Calculated properties

Compound, Symmetry, Functional, Result
rhombohedral NaCuF₂, #166, r²SCAN, average net Bader charge per Na atom 0.90 e; average net Bader charge per Cu atom 0.66 e; average net Bader charge per F atom -0.78 e
trigonal HfV₃C₂As₂, #156, r²SCAN, CIELAB lightness L* 76; CIE 1976 a* coordinate -1; b* 7; C* (CIELAB color) 7
Pd2HfSn, Pmmn, r²SCAN, mean interband ε″ (800–2500 nm) 26
cubic TmHg, #221, r²SCAN, free-carrier plasma frequency 5.28 eV; rms electron group velocity at EF 6.72 ×10⁵ m/s; interconnect figure of merit ρλ 12.3 ×10⁻¹⁶ Ω m²
orthorhombic SiTe₂, #72, r²SCAN+rVV10 shifted to the HSE06 gap, calculated energy difference ΔE (absorption onset minus band gap) 1.04 eV; direct-transition absorption onset at α = 10 × 10⁴ cm⁻¹ 2.39 eV; 589 nm absorption coefficient due to k-conserving transitions 2.8 per μm; maximum theoretical PV efficiency for a 0.5-micrometer-thick absorber (direct absorption only) 11.2 %
monoclinic LaPt₂Al₃, #12, r²SCAN, width of the hyperbolic region 0.00 eV; mean interband ε″ (800–2500 nm) 45
rhombohedral KGdTeSe, #160, r²SCAN+rVV10, band center ε_5s − E_VBM of occupied Te states -9.93 eV; Te 5p electron count per atom (filled states) 4.8; band center ε_5p − E_VBM of occupied Te states -1.44 eV; Se 4p electron count per atom (filled states) 4.9; band center ε_4p − E_VBM of occupied Se states -2.12 eV
Cu2AsBr5, P1, r²SCAN+rVV10, conduction-band density-of-states effective mass 3.0 m₀; NC (300 K) 1.3e+20 per cm³; spacing of the two lowest CBs 0.91 eV; effective mass of holes 2.6 m₀; density of states effective mass of holes 3.2 m₀; effective density of states in the valence band at 300 K 1.4e+20 per cm³
orthorhombic Cs₂MnAlTe₄, #70, r²SCAN+rVV10, nearest-neighbour Al–Te distance 2.62 Å; nearest-neighbour Mn–Te distance 2.65 Å; nearest-neighbour Cs–Te distance 3.96 Å
orthorhombic ordered ZnBr₁.₅Cl₀.₅, #25, r²SCAN+rVV10, formation energy per atom -1.11 eV/atom
rhombohedral Pd₂ZrAl, #166, r²SCAN, spectral position of the reflectivity minimum 390 nm; reflectance at the dip minimum 35 %
tetragonal CeOsSi, #129, r²SCAN, C11 204 GPa; C12 66.9 GPa; C13 40.7 GPa; C33 104 GPa; C44 22.4 GPa; C66 112 GPa
tetragonal YPd₁₄Sn, #123, r²SCAN, real part of the dielectric constant at a wavelength of 633 nm -8.8; ε″(633 nm) 18
C8H4N16O2, P21/c, r²SCAN+rVV10 shifted to the HSE06 gap, direct-transition absorption onset at α = 1 × 10⁴ cm⁻¹ 2.84 eV; calculated energy difference ΔE (absorption onset minus band gap) 0.04 eV; direct-transition absorption onset at α = 10 × 10⁴ cm⁻¹ 3.26 eV; 589 nm absorption coefficient due to k-conserving transitions 0.00 per μm; maximum theoretical PV efficiency for a 0.5-micrometer-thick absorber (direct absorption only) 6.3 %
hexagonal Ca₂NiCuP₂, #187, r²SCAN, real part of the dielectric constant at a wavelength of 633 nm 4.8; ε″(633 nm) 8.6
TaNbAu4, Cmmm, r²SCAN, formation energy per atom -0.12 eV/atom